Calculated properties

r²SCAN gives cubic gadolinium oxide an average on-site force constant of Gd of 232 N/m and an average on-site force constant of O of 148 N/m. r²SCAN predicts that Nb5Ge3B [P63/mcm] has an average on-site force constant of Nb of 217 N/m, an average on-site force constant of Ge of 182 N/m and an average on-site force constant of B of 181 N/m. r²SCAN predicts that orthorhombic Zn2PtO4 [Imma, no. 74] has an average on-site force constant of Zn of 156 N/m, an average on-site force constant of Pt of 695 N/m and an average on-site force constant of O of 231 N/m. r²SCAN gives delafossite PdRhO2 an average on-site force constant of Pd of 187 N/m, an average on-site force constant of Rh of 534 N/m and an average on-site force constant of O of 302 N/m. r²SCAN+rVV10 gives monoclinic IrBr3 (iridium(III) bromide) [C2/m, no. 12] an average on-site force constant of Ir of 316 N/m and an average on-site force constant of Br of 121 N/m. r²SCAN+rVV10 gives orthorhombic BaFe2Se3 [Pmc21, no. 26] an average on-site force constant of Ba of 39 N/m, an average on-site force constant of Fe of 147 N/m and an average on-site force constant of Se of 110 N/m. r²SCAN gives hexagonal YNi3Ga2 [P6/mmm, no. 191] an average on-site force constant of Y of 93 N/m, an average on-site force constant of Ni of 131 N/m and an average on-site force constant of Ga of 137 N/m. r²SCAN predicts that tetragonal Be2TeSe [P-4m2, no. 115] has an average on-site force constant of Be of 112 N/m, an average on-site force constant of Te of 165 N/m and an average on-site force constant of Se of 144 N/m. r²SCAN predicts that Fe12CoGe3 [Pm-3m] has an average on-site force constant of Fe of 155 N/m, an average on-site force constant of Co of 122 N/m and an average on-site force constant of Ge of 134 N/m. r²SCAN gives SrSbF5 [Pbcm] an average on-site force constant of Sr of 105 N/m, an average on-site force constant of Sb of 316 N/m and an average on-site force constant of F of 98 N/m. r²SCAN+U gives tetragonal BiCoSbO6 [P42nm, no. 102] an average on-site force constant of Bi of 428 N/m, an average on-site force constant of Co of 178 N/m, an average on-site force constant of Sb of 502 N/m and an average on-site force constant of O of 207 N/m. r²SCAN gives hexagonal ErCo(CN)6 [P63/mmc, no. 194] an average on-site force constant of Er of 265 N/m, an average on-site force constant of Co of 616 N/m, an average on-site force constant of C of 761 N/m and an average on-site force constant of N of 675 N/m. r²SCAN+rVV10 gives tetragonal Sr4BiNTe [I4mm, no. 107] an average on-site force constant of Sr of 74 N/m, an average on-site force constant of Bi of 65 N/m, an average on-site force constant of N of 103 N/m and an average on-site force constant of Te of 52 N/m. r²SCAN gives orthorhombic Ca2NbWN5 [Cmc21, no. 36] an average on-site force constant of Ca of 115 N/m, an average on-site force constant of Nb of 409 N/m, an average on-site force constant of W of 760 N/m and an average on-site force constant of N of 253 N/m. r²SCAN+rVV10 gives C4H4CdN10 [Pbcn] an average on-site force constant of Cd of 116 N/m, an average on-site force constant of C of 848 N/m, an average on-site force constant of N of 637 N/m and an average on-site force constant of H of 262 N/m. r²SCAN+U predicts that ZnFe2F6 [P42/mnm] has an average on-site force constant of Zn of 172 N/m, an average on-site force constant of Fe of 191 N/m and an average on-site force constant of F of 107 N/m.